crystal  space group  case  method  remark  highest power factor over relaxation time (300 K) [×10¹⁰ W/(m K² s)]  highest power factor over relaxation time (600 K) [×10¹⁰ W/(m K² s)]  highest power factor over relaxation time (900 K) [×10¹⁰ W/(m K² s)]
monoclinic Cu2ZnSiTe3S  Cm, #8  hole transport  r²SCAN+SOC  The undoped crystal's own electrons and holes change the coefficient by 10 μV/K or more up to 10¹⁸ per cm³ at 600 K and up to 10¹⁹ at 900 K, and the second set's often at heavier doping and lower temperature too. Those values, of which some even have their sign reversed, hang on the gap, and on giving electrons and holes the same relaxation time. r2SCAN usually makes a gap too narrow. HSE06 gives these bands a gap of 1.02 eV  13  37  60